cubic potassium zinc antimonide (KZnSb) (F4̄3m, No. 216)
functional: PET-OMat-S (machine-learned potential)
enthalpy of formation: -0.14 eV/atom

rhombohedral Ge₂Si₇C (R3m, No. 160)
functional: HSE06
enthalpy of formation: 0.23 eV/atom

YNiZnSi2 (I-4m2)
functional: mBEEF
enthalpy of formation: -0.63 eV/atom

BaSrMg (Imma)
functional: HSE06
remark: doubtful: it includes the strain energy of another functional's geometry
enthalpy of formation: 0.03 eV/atom

B19 TiPt (Pmma)
functional: rMS-RPBEl
enthalpy of formation: -1.01 eV/atom

tetragonal magnesium mercury telluride (MgHg₂Te₃) (I4̄m2, No. 119)
functional: PET-MAD-S 1.6 (machine-learned potential)
enthalpy of formation: -0.50 eV/atom

rhombohedral hafnium vanadium sulfide (HfV₃S₆) (R3̄, No. 148)
functional: PBEsol
enthalpy of formation: -1.01 eV/atom

orthorhombic tungsten vanadium oxide (WVO₄) (Imm2, No. 44)
functional: r2SCAN
remark: doubtful
enthalpy of formation: -2.23 eV/atom

orthorhombic intermetallic Pd₂CuAl (Cmmm, No. 65)
functional: LDA
remark: doubtful: it includes the strain energy of another functional's geometry
enthalpy of formation: -0.60 eV/atom

tetragonal strontium aluminum sulfide (SrAl₂S₄) (I422, No. 97)
functional: optB88-vdW
enthalpy of formation: -1.72 eV/atom

hexagonal intermetallic LaRh₃Al₂ (P6/mmm, No. 191)
functional: HSE06
enthalpy of formation: -1.11 eV/atom

monoclinic AgAl₂Te₃I (Cm, No. 8)
functional: MACE-MPA-0 (machine-learned potential)
enthalpy of formation: -0.48 eV/atom

tetragonal Y₂SbTe (P4/mmm, No. 123)
functional: PET-OMAD-S (machine-learned potential)
enthalpy of formation: -1.34 eV/atom

Hg6SeSTe4 (C2)
functional: HSE06
enthalpy of formation: -0.22 eV/atom

orthorhombic intermetallic TaTiZn₄ (Pmmm, No. 47)
functional: PBEsol
enthalpy of formation: -0.10 eV/atom

monoclinic AlInGaBSb₄ (Pm, No. 6)
functional: LAK
remark: doubtful: it includes the strain energy of another functional's geometry
enthalpy of formation: 0.01 eV/atom